With rev-vdW-DF2, we obtain for CCHCCHO adsorbed on Ru(10-15) a minimum adsorbate–surface C–Ru distance of 1.97 Å, a minimum adsorbate–surface O–Ru distance of 2.06 Å, a longest C–C bond in the adsorbed species of 1.45 Å, a C-H bond length of the adsorbed species of 1.10 Å and a C-O bond length of the adsorbed species of 1.34 Å.